Simulation summary

a parallel bilayer of CdCl2 on ZrSe2 in AbC AbC stacking, sites lettered from the bottom, anions in capitals, strained to a common lattice / DFT (LDA) (remark: not checked against measurements) / vdW gap d_vdW (atomic plane to atomic plane) 2.879 Å / electrostatic potential jump from the vacuum below to the vacuum above 97.8 mV / rigid-layer shear mode frequency 17.5 1/cm / interlayer breathing mode of rigid layers 33.2 1/cm
PtSSe (Se-Pt-S from the top) on ZrS2 in the AbC AbC stacking, sites labeled bottom to top, uppercase for anions and lowercase for cations, strained to the same lattice parameter / r2SCAN+rVV10 (remark: not checked against measurements) / vdW gap d_vdW (atomic plane to atomic plane) 2.874 Å / electrostatic potential jump from the vacuum below to the vacuum above 631.0 mV / rigid-layer shear mode frequency 21.8 1/cm / interlayer breathing mode of rigid layers 34.1 1/cm / interlayer electron transfer (bottom to top) 3.43 ×10¹² cm⁻²